Calculated properties

According to GGA-PBEsol, Cs2HfCl5I (I4mm, No. 107) has a bulk modulus B0 of 11 GPa.
According to PET-OMat-S (machine-learned potential), ZrNiSi (I4/mmm, No. 139) has a bulk modulus B0 of 157 GPa.
According to r²SCAN+D3(BJ), ordered Al0.25Ga0.75SnTe (Pm, No. 6) has a bulk modulus B0 of 27 GPa.
At the GGA-PBEsol level, Sc2CuSe (Cmcm) shows a bulk modulus B0 of 91 GPa.
According to SevenNet-l3i5 (machine-learned potential), ordered In0.8Ga0.2As0.8Sb0.2 (Imm2, No. 44) has a bulk modulus B0 of 47 GPa.
According to SevenNet-0 (machine-learned potential), Zr3Al2O (P4_132, No. 213) has a bulk modulus B0 of 155 GPa.
According to GGA-PBEsol, Ir4CuPd3 (C222, No. 21) has a bulk modulus B0 of 292 GPa.
At the r²SCAN level, BaYCuSe3 (P2_1/m, No. 11) shows a bulk modulus B0 of 48 GPa.